DFT results

[r²SCAN] K2CeI5Br in Cm: mean bond length at the K site for 12-fold coordination = 4.115 Å